Computed values

Q: What does r2SCAN+rVV10 give for atomic O adsorbed on GaN(0001), with OH on three in four of the top Ga atoms and H2O on the rest (coverage 0.95 per nm²) (remark: the slab has an unscreened polarization field; the surface is metastable, as it has a lower form; a bond of the surface opens)?
A: The shortest bond from adsorbate O to surface Ga is 1.81 Å and the shortest bond from adsorbate O to surface N is 1.50 Å.